Computed values

rhombohedral ruthenium copper oxide (RuCu3O6) in R-3, Mn-on-Ru substitution (Mn_{Ru}) (site 1 of 2), 1/4 substitution by GGA-PBEsol -> density of states within about 0.4 eV of the Fermi level 0.627 states/eV per atom, spin polarisation near the Fermi level 5.63 %, net spin moment of the cell 4.155 μB, largest spin moment on one atom 2.174 μB